Computed values

the Si vacancy on Si-terminated C11b WSi2(112), top atoms shifted to the lowest form found in the cut's own cell by PBEsol + transition-state theory with r2SCAN vibrations (remark: the same calculation in r2SCAN missed its lab check on pure metals' adatoms; may depend on the cell's size; this form of the face wouldn't be stable in equilibrium) -> log10 of the defect diffusion coefficient in cm²/s at 300 °C perpendicular to [11-1] -4.6